Calculated properties

compound & symmetry & system & functional & largest lasting moment of a d shell in the paramagnet [μB] & largest instantaneous moment of a d shell [μB] \\
\hline
Al$_{3}$Ni$_{2}$Mn & P4/mmm & (1 1 0) surface, film 4.0 angstroms in thickness & PBEsol+DMFT & 3.248 & 3.447 \\
V$_{2}$Mo$_{2}$Se$_{7}$Te & Cm & Sc$_{\mathrm{V}}$ (next to 4 Se and 2 Te), 1 in every 4 substituted & PBEsol+DMFT & 0.841 & 2.006 \\